When rhombohedral CdSnS₃ in #160 (under uniaxial strain of -1.5% in the [11̄00] direction) is calculated with PBE+D3(BJ), the density of states N(E) averaged over approximately E_F ± 0.2 eV is 0.246 states/eV per atom, the strain energy E_s is 0.808 meV per atom and the σ (uniaxial, tension positive) is -0.795 GPa.
When monoclinic ordered ReS₁.₅Se₀.₅ in #6 is calculated with vdW-DF2, the density of states N(E) averaged over approximately E_F ± 0.2 eV is 0.285 states/eV per atom.
When AlNbRu6 in P4/mmm (+1.2% biaxial strain in the (001) plane) is calculated with DFT-PBEsol, the density of states N(E) averaged over approximately E_F ± 0.2 eV is 1.312 states/eV per atom, the strain energy E_s is 3.684 meV per atom and the mean in-plane normal stress in the tension-positive convention is 3.408 GPa.
When monoclinic ordered Al₂Se₁.₅Te₁.₅ in #10 (-0.5% biaxial strain parallel to (001)) is calculated with DFT (LDA), the density of states N(E) averaged over approximately E_F ± 0.2 eV is 0.179 states/eV per atom.
We ran DFT-PBEsol on trigonal Nb₄CN₃ in #164 (under uniaxial strain of +0.5% in the [0001] direction) and found that its density of states N(E) averaged over approximately E_F ± 0.2 eV is 0.355 states/eV per atom, its strain energy E_s is 0.255 meV per atom and its σ (uniaxial, tension positive) is 1.639 GPa.
We ran DFT (LDA) on CsCl-type TmCd and found that its density of states N(E) averaged over approximately E_F ± 0.2 eV is 5.297 states/eV per atom, its avg. Fermi velocity v_F is 0.719 10⁵ m/s, its spin polarization near the Fermi level is -88.13 % and its largest local spin magnetic moment μ_spin is 1.227 μ_B.
We ran DFT (r2SCAN) on orthorhombic NbOS in #65 (under an applied pressure of 3 GPa) and found that its density of states N(E) averaged over approximately E_F ± 0.2 eV is 0.469 states/eV per atom.
When cubic InF₃ (indium trifluoride) in #225 (at the lattice parameters of BiF₃) is calculated with MS2, the density of states N(E) averaged over approximately E_F ± 0.2 eV is 0.029 states/eV per atom.